| Formula | Space group | System | lab value | Method | Result |
|---|---|---|---|---|---|
| Zn2Ga3AlO8 | R-3m | - | - | revPBE | computed widest gap near the Fermi level 2.970 eV; computed gap between filled and empty levels 2.970 eV |
| monoclinic Si7Ge | Cm | - | - | LDA | computed widest gap near the Fermi level 0.351 eV; computed gap between filled and empty levels 0.351 eV |
| Sn2GeSi3N8 | C2 | - | - | GGA-PBE | computed widest gap near the Fermi level 1.687 eV; computed gap between filled and empty levels 1.687 eV |
| O3-potassium chromium disulfide | - | - | - | GGA-PBE | computed widest gap near the Fermi level 1.266 eV; computed gap between filled and empty levels 1.266 eV |
| trigonal W2SSe3 | P3m1 | neutral vacancy on the Se sublattice (site 1 of 3), 24-atom host supercell | - | GFN1-xTB (tight binding) | computed widest gap near the Fermi level 0.281 eV; computed gap between filled and empty levels 0.281 eV |
| trigonal In4Te2SeS | P3m1 | Bi incorporated on the Se sublattice, site fraction 1/4 | - | r2SCAN+D3(BJ)-ATM | computed widest gap near the Fermi level 0.512 eV; computed gap between filled and empty levels 0.000 eV |
| La3CuGeSe7 | P63 | neutral Cu interstitial, 24-atom cell | undoped La3CuGeSe7 (hexagonal, P63): band gap 2.0 eV (approximate value) | vdW-DF-C09 | computed widest gap near the Fermi level 0.713 eV; computed gap between filled and empty levels 0.000 eV |
| orthorhombic hafnium titanium oxide (HfTi3O8) | C222 | neutral vacancy on the O sublattice (site 1 of 3), 36-atom host supercell | - | HSEsol | computed widest gap near the Fermi level 2.882 eV; computed gap between filled and empty levels 0.741 eV; net spin moment of the cell 0.006 μB; largest spin moment on one atom 0.001 μB |
| trigonal Cd3SSeTe | P3m1 | - | - | HSE | computed widest gap near the Fermi level 0.817 eV; computed gap between filled and empty levels 0.817 eV |
| trigonal elemental selenium | P3121 | - | band gap 1.8 eV (grey (trigonal)) | RPBE+D3 | computed widest gap near the Fermi level 0.498 eV; computed gap between filled and empty levels 0.498 eV |
| trigonal magnesium cadmium zinc oxide (MgCdZnO3) | P3m1 | neutral Cd-on-Zn antisite defect, 24-atom host supercell | - | HSE06@PBE | computed widest gap near the Fermi level 2.422 eV; computed gap between filled and empty levels 2.422 eV |
| tetragonal potassium tantalum oxide | P4/mmm | -1% biaxial strain in the (001) plane | unstrained KTaO3 (cubic perovskite, Pm-3m): band gap 3.65 eV (77 K, second of two analyses of same data, Faraday effect) | PBE0@PBE | computed widest gap near the Fermi level 4.571 eV; computed gap between filled and empty levels 4.571 eV |